Simulation summary

At the r²SCAN level, AlB3P4 in P-43m (remark: doubtful: it includes the strain energy of another functional's geometry) shows a ΔE_mix vs. F-43m BP and F-43m AlP of 271.3 meV per atom.
At the LAK level, AlBP2 in P-4m2 (remark: doubtful: the cell and its end members may not have kept one structure) shows a ΔE_mix vs. F-43m BP and F-43m AlP of 286.4 meV per atom.